DFT results

A slab model of the (010) surface of Sn$_2$SrSe$_3$ (thickness ≈ 11 Å, indices referred to the ordered cell, Te substituted for the outermost Se) was studied in optB88-vdW, where its ionisation energy equals 4.73 eV. Within r2SCAN, VYGe (P4/nmm) (remark: doubtful) is found to have a net magnetic moment μ of 0.19 Bohr magnetons per atom. Al incorporated on the In sublattice (AlIn) in SnInAg$_5$ (C2/c) (1/4 substitution) was studied in HSE06, where its ΔE$_{sub}$ equals 0.06 eV. Within PBEsol, SnGe2Si3N8 (Cc) is found to have a static k value of 9.9. CuRuCaSrO$_6$ (R3) was studied in r2SCANh (remark: doubtful), where its net magnetic moment μ equals 0.10 Bohr magnetons per atom. Within PBEsol, Cd incorporated on the Cu sublattice (CdCu) in TiCu$_2$Rb$_2$S$_4$ (P4$_2$/mcm) (1/8 substitution) (remark: doubtful: the moment doesn't fit the electron count, so bands are partly filled on this k-mesh) is found to have a M$_{tot}$ per cell of 0.778 Bohr magnetons and a highest spin moment of any atom of 0.214 Bohr magnetons. Within r2SCAN, a neutral I vacancy defect (VI) (site 2 of 5) in Hg$_3$Cs$_2$I$_8$ (Cm) (26 atoms/cell) is found to have a M$_{tot}$ per cell of 1 Bohr magnetons and a highest spin moment of any atom of 0.278 Bohr magnetons. Within HSE06, SnZn$_5$Sc$_6$ (Cmmm) is found to have a DOS near E$_F$ (about ±0.4 eV) of 0.492 states/eV per atom.